Simulation summary

formula  space group  system  functional  remark  ²⁷Al isotropic hyperfine coupling constant [MHz]  ²⁷Al anisotropic hyperfine constant b (A∥ = a + 2b) [MHz]
α-Al2O3  -  defect pair of N replacing O and Y replacing Al, charge 0, spin 1/2, about C1 symmetry, nucleus: Al with 5 O at 1.86 to 2.00 Å and 1 N at 1.88 Å, 1.88 Å from the atom with the most spin  HSE06 hybrid DFT  the isotropic part lacks core polarization  -29.6  0.70
wurtzite AlN  P63mc  Ca on Al's site next to Mg on Al's site, charge +1, spin 3/2, about Cs symmetry, nucleus: Al with 4 N at 1.86 to 1.91 Å, 3.91 Å from the atom with the most spin, mean of 2 alike  r²SCAN on HSE06 geometries  a state with opposed spins is lower; the ground state is unsure; the isotropic part lacks core polarization  -8.64  0.23